Simulation summary

Calculations on HCOO/Ir(111) with 1.9 EtCp nm⁻² preadsorbed (surface cell area 1.61 nm²) with rev-vdW-DF2 yield a net Bader charge on the adsorbate of -0.57 e, a work function change on adsorption of 0.03 eV and a highest harmonic wavenumber of the adsorbate of 2919 cm-1.